Calculated properties

PtGe2 (platinum digermanide) (space group Pnnm), neutral Pt antisite on the Ge site (Pt_Ge), 24-atom cell, Ge-rich / SCAN (remark: doubtful: it includes the strain energy of another functional's geometry) / defect formation enthalpy ΔHf 2.30 eV
TaWSi4 (space group C2/m), neutral Ta vacancy, 36-atom cell, from the pure elements / PET-OMAD-S (machine-learned potential) / defect formation enthalpy ΔHf 3.98 eV
niobium iron antimonide half-Heusler, neutral Sb monovacancy (V_Sb), 24-atom cell, from the pure elements / PW91 (remark: doubtful: it includes the strain energy of another functional's geometry) / defect formation enthalpy ΔHf 5.32 eV
GeSi3 (space group R3m), neutral F interstitial (F_i), 32-atom cell, Si-rich / PET-MAD-S 1.6 (machine-learned potential) / defect formation enthalpy ΔHf -1.90 eV
ScAlN2 (space group R3m), neutral F interstitial (F_i), 28-atom cell, from the pure elements / DFT-LDA / defect formation enthalpy ΔHf -1.55 eV
Li5Sn2 (space group R-3m), neutral Sn monovacancy (V_Sn), 28-atom cell, Sn-rich / PBE+D3(BJ) (remark: doubtful: it includes the strain energy of another functional's geometry) / defect formation enthalpy ΔHf 2.12 eV
beta-zirconium monosilicide (space group Cmcm), neutral interstitial Zr (Zr_i), 24-atom cell, Si-rich / PET-OMat-S (machine-learned potential) / defect formation enthalpy ΔHf 8.49 eV
Si2CGe (space group R3m), neutral Ge vacancy, 28-atom cell, from the pure elements / GGA-PBEsol / defect formation enthalpy ΔHf -1.88 eV
IrCo2NiAl4 (space group Pmm2), neutral Co-on-Ni antisite, 32-atom cell, from the pure elements / r2SCAN meta-GGA (remark: doubtful: it includes the strain energy of another functional's geometry) / defect formation enthalpy ΔHf 0.36 eV
Sb2Te3 (space group Pnma), neutral Te vacancy (site 2 of 3), 40-atom cell, Sb-rich / SevenNet-l3i5 (machine-learned potential) (remark: doubtful: it includes the strain energy of another functional's geometry) / defect formation enthalpy ΔHf 0.55 eV
HfSiC2 (space group R3m), neutral Si antisite on the Hf site (Si_Hf), 28-atom cell, from the pure elements / DFT-LDA (remark: doubtful: it includes the strain energy of another functional's geometry) / defect formation enthalpy ΔHf 0.30 eV
ScGa3Al2N6 (space group Cm), neutral N monovacancy (V_N) (site 1 of 6), 36-atom cell, from the pure elements / GGA-PBE / defect formation enthalpy ΔHf 4.33 eV
Hf3ZnN (space group Cmcm), neutral Hf vacancy (14-fold site), 30-atom cell, from the pure elements / revPBE (remark: doubtful: it includes the strain energy of another functional's geometry) / defect formation enthalpy ΔHf 3.26 eV
HgZn3S3Se (space group P3m1), neutral interstitial Se (Se_i), 32-atom cell, from the pure elements / GGA-PBEsol / defect formation enthalpy ΔHf 1.86 eV
Ag2O (disilver oxide) (space group P4_2/nnm), neutral O monovacancy (V_O), under +1.5% of biaxial strain in the (001) plane, 24-atom cell, Ag-rich / GGA-PBEsol / defect formation enthalpy ΔHf 0.43 eV
stishovite (silicon(IV) oxide) (space group P4_2/mnm), neutral Si monovacancy (V_Si), 24-atom cell, O-rich / GGA-PBEsol (remark: doubtful: it includes the strain energy of another functional's geometry) / defect formation enthalpy ΔHf 5.63 eV